First-principles data

With r²SCAN-D4/SMD//B3LYP-D4 with 12 explicit outer waters, we obtain for the association of the [Cu(H<sub>2</sub>O)<sub>6</sub>]²⁺ and C<sub>6</sub>H<sub>5</sub>O<sub>7</sub>³⁻ ions in water to form [Cu(C<sub>6</sub>H<sub>5</sub>O<sub>7</sub>)(H<sub>2</sub>O)<sub>3</sub>]⁻ with loss of 3 H<sub>2</sub>O (ligand, in any protonation state: citrate) (remark: the same calculation in ωB97M-V/SMD missed its lab check; the method's mean absolute error on like measurements is 1.9 log units) a base-10 logarithm of the binding constant K at 25 °C of 15.4.
With ωB97M-V/SMD//B3LYP-D4 with 12 explicit outer waters, we obtain for the reaction of [Zn(H<sub>2</sub>O)<sub>6</sub>]²⁺ with C<sub>2</sub>H<sub>3</sub>O<sub>2</sub>⁻ in water to give [Zn(C<sub>2</sub>H<sub>3</sub>O<sub>2</sub>)(H<sub>2</sub>O)<sub>5</sub>]⁺ and H<sub>2</sub>O (ligand, in any protonation state: acetate) (remark: this method missed its lab check; the method's mean absolute error on like measurements is 1.8 log units) a base-10 logarithm of the binding constant K at 25 °C of 2.7 and a standard-state reaction Gibbs free energy (25 °C) of -15.6 kJ mol⁻¹.
With r²SCAN-D4/SMD//B3LYP-D4 with no outer waters, we obtain for the reaction of [Ni(H<sub>2</sub>O)<sub>6</sub>]²⁺ with NO<sub>2</sub>⁻ in water to give [Ni(NO<sub>2</sub>)(H<sub>2</sub>O)<sub>4</sub>]⁺ and 2 H<sub>2</sub>O (ligand, in any protonation state: nitrite) (remark: the same calculation in ωB97M-V/SMD missed its lab check; the method's mean absolute error on like measurements is 8.8 log units) a base-10 logarithm of the binding constant K at 25 °C of 5.9.
Calculations on the reaction of [Zn(H<sub>2</sub>O)<sub>6</sub>]²⁺ with C<sub>5</sub>H<sub>7</sub>O<sub>2</sub>⁻ in water to give [Zn(C<sub>5</sub>H<sub>7</sub>O<sub>2</sub>)(H<sub>2</sub>O)<sub>4</sub>]⁺ and 2 H<sub>2</sub>O (ligand, in any protonation state: acetylacetonate) with r²SCAN-D4/SMD//B3LYP-D4 with 12 explicit outer waters (remark: the same calculation in ωB97M-V/SMD missed its lab check; the method's mean absolute error on like measurements is 1.9 log units) yield a base-10 logarithm of the binding constant K at 25 °C of 8.7.
With ωB97M-V/SMD//B3LYP-D4 with no outer waters, we obtain for [InF<sub>4</sub>(H<sub>2</sub>O)<sub>2</sub>]⁻ + F⁻ = [InF<sub>5</sub>(H<sub>2</sub>O)]²⁻ + H<sub>2</sub>O (aqueous) (remark: this method missed its lab check; the method's mean absolute error on like measurements is 8.1 log units) a base-10 logarithm of the binding constant K at 25 °C of 10.6 and a standard-state reaction Gibbs free energy (25 °C) of -60.6 kJ mol⁻¹.
Calculations on [WF<sub>6</sub>(H<sub>2</sub>O)] + F⁻ = [WF<sub>7</sub>]⁻ + H<sub>2</sub>O in water with ωB97M-V/SMD//B3LYP-D4 with 12 explicit outer waters plus a DLPNO-CCSD(T) correction found without them (remark: the same calculation in ωB97M-V/SMD missed its lab check; the method's mean absolute error on like measurements is 2.3 log units; a species often fell apart among outer waters) yield a base-10 logarithm of the binding constant K at 25 °C of 5.9.
Calculations on Cu(H<sub>2</sub>O)<sub>4</sub>+ + C<sub>3</sub>H<sub>6</sub>NO<sub>3</sub>- = Cu(C<sub>3</sub>H<sub>6</sub>NO<sub>3</sub>)(H<sub>2</sub>O)<sub>2</sub> + 2 H<sub>2</sub>O (in aqueous solution) (ligand, in any protonation state: L-serinate) with ωB97M-V/C-PCM//B3LYP-D4 with no outer waters (remark: the same calculation in ωB97M-V/SMD missed its lab check; a structure keeps a stray imaginary mode) yield a base-10 logarithm of the binding constant K at 25 °C of 10.4.
Calculations on ligand exchange in water ([Au(H<sub>2</sub>O)<sub>2</sub>]⁺ + C<sub>3</sub>H<sub>3</sub>N<sub>2</sub>⁻ ⇄ [Au(C<sub>3</sub>H<sub>4</sub>N<sub>2</sub>)(OH)] + H<sub>2</sub>O) (ligand, in any protonation state: imidazole) with ωB97M-V/C-PCM//B3LYP-D4 with no outer waters (remark: the same calculation in ωB97M-V/SMD missed its lab check) yield a base-10 logarithm of the binding constant K at 25 °C of 31.6.